Relaxed structures from a DFT study of these cases:
- S on As's site with added H near the interface of Al2O3 on As-terminated In0.5Ga0.5As(001)
- S on As's site near the interface of Al2O3 on As-terminated In0.5Ga0.5As(001)

They can include metastable forms and reference structures, such as a clean host or a free molecule. Learned potentials proposed many of the starting structures, and made any amorphous part.

A periodic cell (Al58As55Ga24H4In24O81S, charge +1), relaxed in r2SCAN:
247
Lattice="11.849 0 0 0 11.7451 0 -0.5169 -0.4714 31.2563" pbc="T T T"
As 0.925 0.724 0.231
As 4.14 4.709 0.217
As 7.954 2.067 0.252
As 8.121 7.737 0.263
As 10.65 4.833 0.413
H 5.25 5.731 0.412
As 0.672 6.499 0.511
As 3.47 9.345 0.641
As 9.607 9.696 0.643
In 11.807 2.75 1.564
In 5.798 8.72 1.554
Ga 2.652 11.461 1.607
In 5.727 2.935 1.691
Ga 8.529 0 1.75
Ga 2.627 5.712 1.912
Ga 9.008 5.935 1.868
In 11.695 8.609 1.893
As 4.11 1.298 3.015
As 10.092 1.381 3.114
As 7.393 4.411 3.122
As 4.191 7.19 3.185
As 7.26 10.167 3.211
As 1.422 4.106 3.3
As 1.402 10.127 3.313
As 10.14 7.282 3.522
Ga 8.699 2.824 4.577
In 5.665 11.66 4.637
Ga 2.855 2.718 4.673
In 5.719 5.717 4.692
Ga 2.818 8.633 4.678
In 11.594 11.617 4.669
In 11.728 5.638 4.773
Ga 8.657 8.75 4.767
As 1.433 1.288 6.128
As 7.336 1.349 6.082
As 4.139 10.148 6.144
As 4.171 4.201 6.163
As 10.034 4.223 6.16
As 1.464 7.175 6.169
As 7.292 7.227 6.163
As 10.047 10.175 6.205
Ga 8.683 -0.097 7.603
In 5.772 2.766 7.626
In 11.689 2.771 7.591
Ga 2.8 5.693 7.601
Ga 8.683 5.749 7.585
In 5.729 8.703 7.645
In 11.677 8.651 7.605
Ga 2.772 11.579 7.615
As 4.156 1.301 9.087
As 10.079 1.322 9.068
As 1.417 4.257 9.078
As 7.337 4.285 9.076
As 4.14 7.172 9.064
As 10.05 7.197 9.074
As 1.421 10.117 9.089
As 7.347 10.174 9.101
In -0.172 -0.145 10.539
Ga 2.793 2.785 10.519
Ga 8.728 2.817 10.482
In 5.718 5.729 10.548
In 11.619 5.697 10.532
Ga 2.776 8.614 10.525
In 5.764 -0.123 10.591
Ga 8.712 8.69 10.553
As 1.412 1.366 11.989
As 7.399 1.412 12.013
As 4.142 4.245 12.043
As 10.062 4.184 12.037
As 1.368 7.156 11.979
As 7.314 7.19 12.012
As 4.189 10.057 11.965
As 10.09 10.159 12.033
Ga 2.826 -0.162 13.306
Ga 2.669 5.658 13.447
Ga 8.681 5.687 13.402
Ga 8.782 -0.024 13.467
In 5.787 2.811 13.511
In -0.189 8.628 13.478
In 5.777 8.667 13.543
In -0.16 2.78 13.56
As 4.201 1.219 14.824
As 4.018 7.143 14.831
As 1.428 10.232 14.788
As 9.978 7.099 14.88
As 7.462 10.244 14.862
As 10.147 1.34 15.126
As 1.38 4.236 15.086
S 7.363 4.342 15.056
Ga 2.873 8.856 16.229
Ga 2.748 2.51 16.346
Ga 8.822 8.766 16.299
In 5.73 11.492 16.382
Ga 8.781 2.866 16.548
In 5.486 5.802 16.509
In 11.569 5.775 16.477
In -0.076 -0.251 16.598
As 0.785 7.968 17.488
As 6.635 7.967 17.491
As 4.405 3.713 17.631
As 2.135 0.565 17.736
As 7.264 1.456 17.816
H 6.094 2.473 17.787
As 4.68 9.566 17.828
As 10.663 9.452 17.916
As 9.988 4.537 18.23
H 1.108 7.674 18.939
Al 2.988 3.991 19.434
O 9.584 -0.19 19.677
O 1.386 4.691 19.772
O 6.861 5.907 19.816
O -0.003 1.982 19.928
Al -0.172 3.764 19.869
Al 6.914 7.857 19.903
Al 1.572 1.069 20.022
Al 8.614 5.72 19.972
Al 7.471 1.755 20.249
O 6.944 9.637 20.155
O 4.557 0.348 20.298
O 8.768 7.495 20.388
Al 10.402 1.074 20.474
O 9.14 2.365 20.522
O 2.772 2.478 20.481
Al 8.35 10.685 20.477
O 3.811 5.178 20.563
O 6.055 2.785 20.714
Al 5.664 10.84 20.671
Al 4.463 1.943 20.8
Al 5.461 5.769 20.876
O 7.157 0.169 20.992
Al 2.122 5.864 21.049
O 5.45 7.539 21.076
O 1.154 -0.097 21.244
O 2.633 7.538 21.407
O 11.144 3.884 21.594
O 8.732 4.975 21.599
O 0.377 6.416 21.604
Al 9.857 8.255 21.644
O -0.296 8.918 21.823
O 9.149 9.889 21.839
Al 9.333 3.344 22.022
Al 4.14 8.337 22.017
O 4.75 10.049 22.031
O 10.512 0.763 22.254
Al 0.667 10.432 22.347
O 6.226 5.145 22.398
Al 1.081 7.882 22.387
O 4.353 2.683 22.499
Al 6.149 3.346 22.459
O 1.979 4.802 22.522
O 7.777 2.568 22.623
Al 0.171 5.019 22.636
Al 2.717 3.283 22.899
Al 7.916 5.916 22.922
O 9.293 7.175 22.975
O 1.945 9.424 23.023
Al 9.738 10.86 23.197
Al 11.411 1.859 23.339
O 1.243 2.45 23.346
Al 4.795 10.99 23.595
O 5.885 0.77 23.721
O 10.094 3.014 23.678
O 4.105 7.728 23.717
O 11.415 10.746 23.795
O 8.48 0.04 23.994
Al 7.474 1.491 24.001
O 3.537 0.525 24.139
O 1.227 7.33 24.088
O 7.094 7.088 24.207
O 6.096 3.166 24.302
O 11.441 5.186 24.326
O 8.302 4.864 24.383
O 6.146 10.04 24.382
Al 4.641 1.941 24.464
O 9.067 9.456 24.5
Al 8.819 7.734 24.611
Al 2.583 8.587 24.566
O 3.236 3.318 24.671
Al 5.402 7.198 24.783
Al 9.952 4.31 24.91
O 3.776 9.974 24.855
O -0.052 1.39 25.018
Al 7.735 10.467 24.965
Al 6.676 4.623 25.119
Al 1.493 2.371 25.261
O 5.123 5.495 25.281
Al 0.807 6.12 25.322
Al -0.143 -0.305 25.393
Al 3.023 -0.301 25.688
O 7.894 1.666 25.799
Al 3.615 4.639 25.852
O 2.46 5.897 25.942
O 9.577 6.977 25.946
O 1.353 10.732 25.926
Al 5.338 9.856 26.002
O 2.458 1.294 26.307
O 4.949 1.964 26.276
O 0.959 3.664 26.276
O 5.343 8.097 26.317
O 2.244 8.435 26.325
O 10.306 0.021 26.478
O 9.853 3.457 26.45
Al 9.53 1.661 26.595
O 7.135 10.257 26.601
Al 6.564 2.316 26.783
O 6.817 4.081 26.762
O 0.292 6.72 26.91
O 4.425 11.11 26.888
Al 10.575 7.553 27.254
O 11.148 9.248 27.266
Al 1.141 9.55 27.345
O 3.52 3.854 27.473
Al 2.141 6.978 27.486
Al 3.503 2.033 27.561
Al 1.098 3.65 28.009
Al 10.632 10.82 27.996
Al 5.211 7.613 28.05
O 3.839 6.516 28.242
Al 9.693 3.697 28.308
Al 7.707 10.005 28.267
O 9.386 1.919 28.367
O 6.909 2.01 28.445
Al 6.759 4.84 28.358
O 6.595 6.577 28.429
O 8.428 8.448 28.36
O 0.474 11.129 28.37
O 1.862 2.128 28.641
O 11.349 4.095 28.707
O 1.681 5.293 28.712
O 1.774 8.44 28.666
O 9.061 11.102 28.738
Al 4.759 11.209 28.657
O 8.467 4.903 28.766
O 10.344 6.748 28.843
O 4.706 9.15 28.787
O 4.464 1.329 28.914
Al 3.622 4.89 28.996
O 6.556 11.156 29.019
Al 8.446 6.849 29.105
Al 8.009 0.791 29.22
O 5.432 4.09 29.231
O 2.98 11.031 29.19
Al 1.557 0.45 29.36
Al -0.089 5.727 29.367
Al 3.062 9.268 29.59
Al 5.678 2.348 29.718
H 9.525 9.42 30.473

A periodic cell (Al58As55Ga24H4In24O81S, charge -1), relaxed in r2SCAN:
247
Lattice="11.849 0 0 0 11.7451 0 -0.5169 -0.4714 31.2563" pbc="T T T"
As 0.908 0.681 0.208
As 7.97 2.045 0.245
As 4.133 4.667 0.211
As 8.109 7.712 0.241
As 10.616 4.757 0.396
H 5.24 5.681 0.448
As 0.638 6.433 0.511
As 3.436 9.286 0.627
As 9.596 9.663 0.635
In 11.777 2.687 1.57
In 5.761 8.671 1.561
Ga 2.616 11.4 1.604
In 5.709 2.863 1.679
Ga 8.51 11.702 1.742
Ga 8.978 5.875 1.846
Ga 2.599 5.647 1.906
In 11.667 8.544 1.894
As 4.082 1.231 3.005
As 10.064 1.317 3.118
As 7.363 4.345 3.108
As 4.157 7.125 3.182
As 7.236 10.117 3.2
As 1.394 4.046 3.296
As 1.368 10.065 3.309
As 10.105 7.214 3.509
Ga 8.667 2.757 4.584
In 5.627 11.588 4.644
Ga 2.821 2.647 4.673
In 5.673 5.628 4.686
Ga 2.778 8.564 4.684
In 11.554 11.542 4.679
In 11.69 5.571 4.781
Ga 8.619 8.676 4.765
As 1.395 1.216 6.117
As 7.291 1.287 6.079
As 7.261 7.128 6.135
As 4.102 10.066 6.145
As 4.127 4.123 6.168
As 10.008 4.141 6.161
As 1.426 7.106 6.176
As 10.006 10.098 6.204
In 11.673 2.699 7.616
Ga 2.749 5.612 7.629
Ga 8.64 5.655 7.591
In 5.682 8.572 7.626
In 11.63 8.573 7.628
Ga 2.721 11.502 7.618
Ga 8.633 11.574 7.606
In 5.726 2.689 7.654
As 7.303 10.043 9.042
As 4.087 1.224 9.083
As 10.029 1.263 9.052
As 1.384 4.181 9.122
As 7.28 4.223 9.09
As 4.114 7.061 9.084
As 10.012 7.087 9.067
As 1.378 10.042 9.095
Ga 8.656 2.731 10.502
Ga 2.732 8.507 10.531
Ga 8.657 8.578 10.533
In 5.67 11.449 10.512
In 11.619 11.544 10.534
Ga 2.788 2.725 10.597
In 5.659 5.615 10.641
In 11.549 5.598 10.593
As 7.315 1.197 11.849
As 1.321 1.325 11.994
As 1.371 7.032 11.993
As 7.244 7.159 12.035
As 4.101 9.964 11.974
As 10.075 10.01 11.965
As 9.939 4.141 12.091
As 4.193 4.076 12.184
Ga 8.747 -0.168 13.336
Ga 2.7 11.496 13.293
Ga 2.664 5.545 13.523
Ga 8.645 5.755 13.5
In -0.142 8.586 13.458
In 5.882 2.495 13.62
In 11.592 2.73 13.608
In 5.693 8.611 13.607
As 4.027 1.104 14.781
As 1.354 10.204 14.821
As 3.953 7.083 14.934
As 10.043 7.174 14.862
As 7.346 10.26 14.857
As 9.908 1.284 14.983
As 1.285 4.209 15.157
Ga 7.757 2.652 15.477
S 7.78 4.988 15.595
Ga 2.79 8.844 16.313
Ga 8.743 8.771 16.257
In 5.569 -0.236 16.434
Ga 2.711 2.48 16.357
In -0.236 -0.204 16.542
In 5.493 5.73 16.584
In 11.429 5.756 16.596
H 8.448 0.528 17.543
As 0.693 7.993 17.522
As 6.566 7.969 17.54
As 7.26 1.468 17.647
As 2.009 0.551 17.726
As 4.532 3.506 17.658
As 4.634 9.55 17.908
As 10.559 9.484 17.887
As 10.006 4.54 18.409
H 1.001 7.76 18.988
Al 3.074 4.012 19.413
O 9.653 -0.108 19.737
O 1.498 4.751 19.788
O 0.044 2.101 19.929
Al -0.108 3.906 19.924
O 6.991 5.957 19.88
Al 6.986 7.89 19.933
Al 1.578 1.131 20.024
Al 8.771 5.808 20.038
Al 7.468 1.846 20.08
O 6.992 9.675 20.177
O 4.535 0.385 20.318
Al 10.412 1.255 20.398
O 2.8 2.529 20.521
O 9.101 2.468 20.519
O 3.907 5.211 20.544
O 8.805 7.6 20.489
Al 8.377 10.751 20.451
Al 5.668 10.874 20.594
O 6.104 2.842 20.709
Al 4.506 1.996 20.768
O 7.164 0.255 20.857
Al 5.559 5.787 20.877
Al 2.218 5.898 21.049
O 5.52 7.555 21.112
O 1.127 -0.03 21.251
O 2.687 7.585 21.403
O 0.448 6.425 21.614
O 11.272 3.818 21.734
O 8.828 5.032 21.677
Al 9.846 8.364 21.759
O -0.274 8.942 21.833
O 9.176 10.035 21.894
Al 4.205 8.366 22.006
O 4.794 10.083 22.009
Al 9.341 3.376 22.08
O 10.508 1.024 22.224
Al 0.693 10.461 22.322
O 6.277 5.155 22.42
Al 1.118 7.912 22.368
O 4.426 2.699 22.501
Al 6.207 3.353 22.472
O 2.093 4.872 22.55
O 7.821 2.583 22.69
Al 0.273 5.06 22.682
Al 2.805 3.331 22.875
Al 7.94 5.95 22.943
O 1.966 9.471 23.012
Al 9.829 11.255 22.981
O 9.289 7.24 23.054
Al -0.384 2.124 23.287
O 1.333 2.532 23.352
Al 4.849 11.018 23.573
O 5.937 0.786 23.747
O 4.13 7.766 23.716
O 11.39 10.851 23.703
O 10.088 3.143 23.773
O 8.533 0.023 24.017
Al 7.521 1.494 24.04
O 3.58 0.556 24.128
O 1.27 7.382 24.083
O 6.114 3.197 24.329
O 7.088 7.069 24.279
O 8.302 4.916 24.415
O -0.323 5.236 24.357
O 6.187 10.044 24.365
Al 4.685 1.966 24.466
Al 2.616 8.637 24.542
O 3.293 3.341 24.678
Al 8.819 7.645 24.737
Al 5.399 7.226 24.807
O 3.811 10.013 24.835
O -0.022 1.47 24.941
O 9.079 9.317 24.852
Al 9.967 4.484 24.997
Al 7.798 10.413 24.966
Al 6.678 4.673 25.121
Al 1.543 2.404 25.243
Al -0.131 -0.223 25.306
O 5.119 5.528 25.308
Al 0.858 6.192 25.328
Al 3.037 -0.276 25.661
O 7.944 1.701 25.813
Al 3.63 4.654 25.864
O 1.344 10.759 25.857
O 2.494 5.93 25.959
O 9.666 6.734 25.963
Al 5.364 9.903 25.987
O 2.48 1.309 26.301
O 4.982 1.962 26.286
O 1.018 3.669 26.298
O 5.345 8.143 26.332
O 2.276 8.474 26.305
O 10.377 0.098 26.461
O 9.881 3.53 26.496
Al 9.585 1.731 26.588
O 7.104 10.341 26.601
Al 6.597 2.347 26.775
O 6.824 4.114 26.767
O 0.344 6.755 26.933
O 4.406 11.114 26.899
Al 10.595 7.538 27.248
O 11.161 9.243 27.247
Al 1.15 9.573 27.302
O 3.555 3.862 27.485
Al 2.182 7.02 27.485
Al 3.536 2.036 27.554
Al 10.665 10.839 27.939
Al 1.13 3.651 28.024
Al 5.227 7.645 28.057
Al 7.734 10.019 28.226
Al 9.719 3.725 28.344
O 3.86 6.541 28.258
O 8.458 8.446 28.286
O 0.514 11.127 28.336
O 9.419 1.941 28.373
O 6.939 2.029 28.439
Al 6.775 4.865 28.36
O 6.608 6.602 28.42
O 1.799 8.476 28.643
O 1.89 2.126 28.651
O -0.465 4.109 28.726
O 1.716 5.298 28.728
O 9.093 11.109 28.69
Al 4.786 11.216 28.661
O 8.481 4.933 28.777
O 4.726 9.171 28.813
O 4.497 1.34 28.913
O 10.374 6.761 28.851
Al 3.642 4.904 29.002
O 6.59 11.158 29.024
Al 8.465 6.865 29.092
Al 8.042 0.798 29.197
O 5.461 4.111 29.249
O 3.013 11.053 29.23
Al 1.575 0.448 29.357
Al -0.045 5.745 29.356
Al 3.074 9.288 29.595
Al 5.709 2.36 29.713
H 9.518 9.401 30.467

A periodic cell (Al58As55Ga24H4In24O81S, charge +1), relaxed in HSE06:
247
Lattice="11.849 0 0 0 11.7451 0 -0.5169 -0.4714 31.2563" pbc="T T T"
As 0.923 0.727 0.228
As 7.956 2.073 0.249
As 4.156 4.72 0.212
As 8.117 7.742 0.275
As 10.652 4.831 0.407
H 5.258 5.749 0.408
As 0.661 6.495 0.507
As 3.457 9.332 0.642
As 9.596 9.69 0.655
In 11.807 2.752 1.563
In 5.789 8.725 1.554
Ga 2.653 11.464 1.601
In 5.719 2.937 1.684
Ga 8.522 0.001 1.752
Ga 2.625 5.718 1.901
Ga 9.005 5.931 1.866
In 11.691 8.607 1.886
As 4.11 1.302 3.014
As 10.09 1.384 3.112
As 7.383 4.407 3.116
As 4.19 7.194 3.181
As 7.247 10.171 3.21
As 1.413 4.116 3.295
As 1.393 10.13 3.303
As 10.14 7.283 3.516
Ga 8.692 2.825 4.579
In 5.656 11.662 4.64
Ga 2.845 2.722 4.672
In 5.713 5.718 4.687
Ga 2.807 8.636 4.675
In 11.588 11.616 4.665
In 11.721 5.643 4.772
Ga 8.65 8.751 4.765
As 1.417 1.291 6.128
As 7.32 1.355 6.085
As 4.13 10.153 6.146
As 4.168 4.205 6.163
As 10.03 4.229 6.162
As 1.448 7.182 6.171
As 7.28 7.228 6.163
As 10.042 10.179 6.205
Ga 8.669 -0.093 7.605
In 5.762 2.771 7.634
In 11.678 2.775 7.593
Ga 2.79 5.698 7.602
Ga 8.675 5.755 7.592
In 5.718 8.706 7.643
In 11.665 8.657 7.611
Ga 2.759 11.585 7.622
As 4.147 1.307 9.098
As 10.067 1.33 9.07
As 1.401 4.265 9.08
As 7.323 4.293 9.087
As 4.131 7.181 9.067
As 10.042 7.206 9.086
As 1.401 10.125 9.102
As 7.329 10.178 9.104
In 11.652 -0.137 10.546
Ga 2.779 2.797 10.527
Ga 8.72 2.825 10.496
In 11.613 5.706 10.539
Ga 2.764 8.62 10.535
In 5.748 -0.125 10.6
In 5.704 5.741 10.554
Ga 8.695 8.699 10.564
As 1.38 1.38 11.991
As 7.38 1.415 12.019
As 1.353 7.165 11.998
As 7.287 7.206 12.027
As 4.181 10.054 11.985
As 10.072 10.168 12.05
As 10.068 4.194 12.052
As 4.128 4.264 12.053
Ga 2.794 -0.156 13.294
Ga 8.673 5.704 13.398
Ga 8.758 -0.016 13.488
In 5.768 2.817 13.504
Ga 2.659 5.675 13.474
In -0.204 8.641 13.49
In -0.159 2.795 13.592
In 5.757 8.666 13.585
As 4.146 1.251 14.802
As 1.41 10.244 14.798
As 4.009 7.136 14.892
As 9.956 7.122 14.887
As 7.405 10.282 14.898
S 7.336 4.371 15.046
As 10.117 1.372 15.138
As 1.378 4.259 15.132
Ga 8.784 8.789 16.301
Ga 2.847 8.873 16.258
In 5.622 -0.203 16.381
Ga 2.769 2.542 16.394
Ga 8.715 2.946 16.504
In 11.543 5.801 16.485
In -0.089 -0.22 16.593
In 5.43 5.755 16.593
As 0.742 7.999 17.486
As 6.592 7.967 17.497
H 8.424 0.411 17.724
As 2.131 0.566 17.742
As 4.586 3.528 17.702
As 7.28 1.413 17.775
As 4.674 9.581 17.845
As 10.637 9.485 17.899
As 9.99 4.534 18.232
H 1.056 7.705 18.937
Al 3.034 3.952 19.423
O 9.612 -0.217 19.723
O 1.426 4.665 19.735
O 6.88 5.909 19.82
O 0.003 1.967 19.935
Al -0.145 3.749 19.859
Al 6.921 7.854 19.906
Al 1.578 1.052 20.041
Al 8.631 5.725 19.982
Al 7.463 1.761 20.225
O 6.954 9.63 20.17
O 4.546 0.335 20.319
O 8.78 7.496 20.392
Al 10.411 1.067 20.496
O 9.137 2.353 20.515
O 2.78 2.467 20.521
O 3.834 5.17 20.538
Al 8.354 10.681 20.501
O 6.067 2.781 20.724
Al 5.659 10.827 20.659
Al 4.48 1.933 20.804
Al 5.48 5.76 20.876
O 7.151 0.171 20.956
Al 2.146 5.841 21.032
O 5.461 7.527 21.082
O 1.136 -0.117 21.251
O 2.651 7.52 21.4
O 11.16 3.878 21.579
O 8.747 4.969 21.603
O 0.407 6.39 21.587
Al 9.849 8.253 21.659
O -0.298 8.889 21.833
O 9.149 9.885 21.863
Al 9.344 3.334 22.015
Al 4.15 8.325 22.017
O 4.758 10.038 22.032
O 10.513 0.766 22.272
Al 0.655 10.408 22.349
O 6.241 5.132 22.397
Al 1.097 7.858 22.375
O 4.377 2.668 22.506
Al 6.167 3.334 22.466
O 2.002 4.779 22.499
O 7.793 2.561 22.633
Al 0.198 4.998 22.628
Al 2.731 3.257 22.87
Al 7.925 5.9 22.927
O 9.276 7.174 22.98
O 1.943 9.406 23.013
Al 9.735 10.848 23.222
Al 11.424 1.858 23.338
O 1.251 2.45 23.336
Al 4.799 10.981 23.596
O 5.895 0.762 23.731
O 10.114 3.018 23.667
O 4.111 7.724 23.717
O 11.414 10.735 23.803
O 8.477 0.031 24.009
Al 7.478 1.489 24.01
O 3.55 0.517 24.136
O 1.244 7.309 24.074
O 7.091 7.057 24.229
O 6.113 3.158 24.308
O -0.39 5.178 24.317
O 8.317 4.857 24.386
O 6.138 10.029 24.386
Al 4.65 1.934 24.462
O 9.051 9.447 24.508
Al 8.809 7.724 24.618
Al 2.584 8.576 24.555
O 3.24 3.309 24.656
Al 5.396 7.186 24.789
Al 9.968 4.301 24.903
O 3.771 9.968 24.852
O -0.028 1.387 25.006
Al 7.722 10.46 24.968
Al 6.682 4.63 25.113
Al 1.514 2.371 25.247
O 5.118 5.482 25.274
Al 0.818 6.116 25.318
Al -0.13 -0.299 25.394
Al 3.029 -0.304 25.684
O 7.9 1.667 25.803
Al 3.61 4.626 25.844
O 2.467 5.894 25.943
O 9.585 6.985 25.948
O 1.36 10.735 25.929
Al 5.331 9.845 26.003
O 2.47 1.292 26.297
O 4.953 1.968 26.273
O 0.98 3.661 26.267
O 5.336 8.087 26.319
O 2.23 8.43 26.309
O 9.863 3.453 26.445
O 10.327 0.039 26.481
Al 9.529 1.665 26.603
O 7.125 10.245 26.601
Al 6.566 2.329 26.773
O 6.82 4.091 26.757
O 0.299 6.715 26.905
O 4.424 11.103 26.884
Al 10.586 7.551 27.25
O 11.151 9.249 27.265
Al 1.142 9.547 27.339
O 3.519 3.85 27.468
Al 2.146 6.98 27.476
Al 3.505 2.031 27.554
Al 1.11 3.648 27.999
Al 10.639 10.823 27.992
Al 5.21 7.609 28.054
O 3.838 6.516 28.244
Al 9.697 3.703 28.305
Al 7.706 10.008 28.264
O 9.384 1.928 28.368
O 6.911 2.014 28.433
Al 6.762 4.842 28.356
O 6.593 6.576 28.436
O 8.42 8.454 28.377
O 0.48 11.12 28.373
O 1.867 2.123 28.632
Al 4.763 11.21 28.65
O 11.356 4.094 28.693
O 1.684 5.286 28.712
O 1.789 8.444 28.652
O 9.062 11.109 28.72
O 8.469 4.908 28.761
O 10.347 6.748 28.835
O 4.712 9.148 28.786
O 4.468 1.329 28.906
Al 3.62 4.888 28.988
O 6.559 11.161 29.014
Al 8.447 6.853 29.106
Al 8.007 0.795 29.211
O 5.435 4.088 29.224
O 2.992 11.033 29.195
Al 1.563 0.447 29.357
Al -0.087 5.722 29.357
Al 3.068 9.27 29.587
Al 5.682 2.347 29.704
H 9.494 9.43 30.482

A periodic cell (Al58As55Ga24H4In24O81S, net moment 1 μB), relaxed in HSE06:
247
Lattice="11.849 0 0 0 11.7451 0 -0.5169 -0.4714 31.2563" pbc="T T T"
As 0.913 0.715 0.214
As 4.142 4.699 0.206
As 7.959 2.067 0.263
As 8.1 7.728 0.266
As 10.62 4.788 0.391
H 5.242 5.724 0.434
As 0.628 6.458 0.5
As 3.438 9.31 0.636
As 9.579 9.67 0.652
In 11.782 2.722 1.562
In 5.767 8.701 1.553
Ga 2.627 11.438 1.598
Ga 8.507 -0.024 1.748
In 5.694 2.905 1.679
Ga 8.977 5.899 1.848
Ga 2.598 5.686 1.89
In 11.664 8.57 1.883
As 4.084 1.271 3.006
As 10.07 1.351 3.107
As 7.353 4.379 3.102
As 4.163 7.16 3.167
As 7.227 10.146 3.201
As 1.389 4.086 3.286
As 1.364 10.097 3.29
As 10.108 7.245 3.505
Ga 8.661 2.792 4.561
In 5.627 11.628 4.633
Ga 2.815 2.687 4.667
In 5.679 5.682 4.679
Ga 2.778 8.602 4.66
In 11.561 11.575 4.662
In 11.688 5.605 4.766
Ga 8.619 8.712 4.758
As 1.386 1.254 6.116
As 7.291 1.324 6.066
As 9.994 4.184 6.139
As 7.245 7.19 6.148
As 4.097 10.114 6.125
As 4.136 4.169 6.153
As 1.418 7.149 6.15
As 10.011 10.139 6.193
In 5.73 2.731 7.626
In 11.634 2.73 7.582
Ga 2.749 5.662 7.59
Ga 8.636 5.703 7.574
In 11.633 8.613 7.603
In 5.678 8.665 7.63
Ga 2.727 11.543 7.608
Ga 8.635 11.617 7.59
As 4.09 7.142 9.049
As 4.113 1.262 9.073
As 10.031 1.285 9.061
As 1.347 4.23 9.051
As 7.285 4.251 9.076
As 10.01 7.142 9.051
As 1.369 10.084 9.082
As 7.29 10.143 9.07
Ga 2.727 2.756 10.488
Ga 8.679 2.777 10.495
In 5.655 5.698 10.546
In 11.563 5.653 10.543
Ga 2.723 8.578 10.53
Ga 8.656 8.643 10.507
In 11.621 11.559 10.542
In 5.716 11.58 10.586
As 1.352 1.343 11.965
As 7.34 1.361 12.006
As 4.055 4.214 12.006
As 1.31 7.118 11.985
As 7.24 7.194 11.977
As 4.144 10.018 11.966
As 10.04 10.071 11.989
As 10.014 4.15 12.053
Ga 2.766 -0.186 13.287
Ga 8.747 -0.116 13.427
Ga 8.574 5.671 13.366
In 5.701 2.789 13.46
Ga 2.608 5.619 13.468
In 11.597 8.582 13.493
In -0.21 2.716 13.588
In 5.713 8.627 13.575
As 4.125 1.21 14.801
As 1.388 10.194 14.773
S 7.152 4.412 14.883
As 3.957 7.101 14.873
As 9.901 7.051 14.872
As 7.368 10.237 14.874
As 10.087 1.219 15.051
As 1.319 4.208 15.124
Ga 2.822 8.842 16.247
Ga 8.745 8.738 16.276
In 5.635 -0.213 16.405
Ga 2.74 2.508 16.39
Ga 8.788 3.004 16.379
In 5.418 5.726 16.53
In 11.479 5.746 16.511
In -0.111 11.475 16.55
As 6.568 7.932 17.501
As 0.711 7.963 17.453
H 8.45 0.433 17.675
As 2.095 0.54 17.739
As 7.307 1.436 17.718
As 4.565 3.515 17.687
As 4.652 9.551 17.833
As 10.606 9.446 17.861
As 10.029 4.569 18.367
H 1.019 7.665 18.906
Al 3.068 3.981 19.436
O 9.649 -0.179 19.727
O 1.474 4.697 19.786
Al -0.115 3.814 19.922
O 6.945 5.936 19.866
Al 6.953 7.873 19.913
Al 1.587 1.079 20.039
O 0.029 2.017 19.962
Al 8.71 5.774 20.034
Al 7.481 1.779 20.159
O 6.978 9.657 20.157
O 4.568 0.354 20.324
O 8.794 7.555 20.435
Al 10.427 1.12 20.493
O 9.139 2.382 20.543
O 2.807 2.488 20.528
Al 8.382 10.712 20.482
O 3.882 5.188 20.562
O 6.103 2.8 20.726
Al 5.692 10.855 20.656
Al 4.511 1.957 20.793
O 7.179 0.202 20.943
Al 5.528 5.783 20.892
Al 2.188 5.862 21.06
O 5.491 7.55 21.098
O 1.156 -0.084 21.263
O 2.676 7.546 21.416
O 0.438 6.402 21.62
O 11.217 3.845 21.673
O 8.797 5.001 21.658
Al 9.863 8.303 21.691
O -0.274 8.915 21.843
O 9.171 9.942 21.871
Al 9.355 3.352 22.049
Al 4.181 8.351 22.02
O 4.788 10.064 22.036
O 10.528 0.816 22.282
O 6.272 5.153 22.425
Al 1.117 7.882 22.385
Al 0.68 10.434 22.353
O 4.412 2.685 22.51
Al 6.196 3.352 22.471
O 2.05 4.816 22.541
O 7.814 2.597 22.677
Al 0.241 5.021 22.67
Al 2.771 3.281 22.873
Al 7.954 5.931 22.955
O 9.304 7.211 23.009
O 1.964 9.432 23.023
Al 9.77 10.946 23.192
Al 11.453 1.93 23.325
O 1.294 2.481 23.349
Al 4.826 11.007 23.598
O 10.111 3.037 23.718
O 4.133 7.753 23.727
O 5.922 0.782 23.756
O 11.433 10.767 23.798
O 8.502 0.067 24.027
Al 7.5 1.521 24.035
O 3.574 0.542 24.144
O 1.262 7.34 24.091
O 7.113 7.093 24.246
O 6.125 3.182 24.328
O 8.333 4.895 24.425
O -0.366 5.202 24.353
O 6.162 10.049 24.39
Al 4.675 1.957 24.474
O 9.078 9.475 24.532
Al 8.832 7.76 24.64
Al 2.608 8.605 24.559
O 3.275 3.33 24.669
Al 5.419 7.217 24.798
Al 9.981 4.333 24.933
O 3.796 9.995 24.858
O 0 1.42 24.994
Al 7.749 10.483 24.965
Al 6.693 4.654 25.123
Al 1.542 2.392 25.25
O 5.134 5.515 25.287
Al 0.836 6.153 25.337
Al -0.109 -0.262 25.383
Al 3.049 -0.281 25.687
O 7.921 1.694 25.828
Al 3.628 4.651 25.851
O 1.376 10.759 25.925
O 2.484 5.919 25.959
O 9.608 7.008 25.966
Al 5.355 9.874 26.005
O 2.49 1.312 26.308
O 4.974 1.979 26.289
O 1.011 3.675 26.281
O 5.354 8.119 26.33
O 2.254 8.457 26.315
O 10.362 0.08 26.492
O 9.882 3.485 26.477
Al 9.552 1.698 26.618
O 7.145 10.278 26.602
Al 6.583 2.352 26.79
O 6.825 4.115 26.77
O 0.321 6.744 26.932
O 4.438 11.12 26.896
Al 10.602 7.583 27.264
O 11.17 9.277 27.277
Al 1.161 9.575 27.337
O 3.546 3.873 27.477
Al 2.173 7.011 27.485
Al 3.529 2.052 27.559
Al 1.134 3.666 28.01
Al 10.667 10.857 27.995
Al 5.23 7.637 28.061
Al 9.716 3.725 28.337
O 3.858 6.543 28.257
Al 7.729 10.034 28.261
O 9.404 1.949 28.389
Al 6.776 4.865 28.365
O 6.61 6.6 28.433
O 8.435 8.477 28.38
O 0.512 11.144 28.371
O 6.931 2.045 28.452
O 1.891 2.143 28.646
O -0.468 4.118 28.702
O 1.709 5.307 28.719
O 1.808 8.472 28.654
O 9.085 11.131 28.722
Al 4.784 11.231 28.659
O 8.483 4.935 28.767
O 10.362 6.773 28.845
O 4.732 9.172 28.803
O 4.489 1.351 28.915
Al 3.639 4.909 28.995
O 6.582 11.183 29.016
Al 8.458 6.874 29.105
Al 8.027 0.817 29.22
O 5.453 4.117 29.243
O 3.018 11.057 29.218
Al -0.059 5.753 29.34
Al 1.586 0.467 29.366
Al 3.086 9.292 29.596
Al 5.696 2.372 29.718
H 9.479 9.415 30.48
